Computed values

GFN1-xTB (tight binding) predicts that GaAl4P5 [I-4] (+1.6% biaxial strain in the (001) plane, other dimensions held) has an energy relative to the unstrained cell of 4.815 meV/atom and a mean in-plane stress, positive in tension of 2.227 GPa.
r2SCAN gives Al₂B₂P₃As [P3m1, #156] (+1.5% shear strain between [0001] and [11-20]) (remark: without LO-TO splitting) a top optical phonon of 730 cm-1.
revTPSS predicts that CdZn₄STe₄ [I-4, #82] has a theoretical smallest direct gap of 1.260 eV.
r2SCAN predicts that TiV₂C₂ [R-3m, #166] has a lattice constant a of 2.957 Å, a lattice constant c of 20.93 Å, a density of 5.461 g/cm³ and a mean distance to the nearest neighbour of 2.036 Å.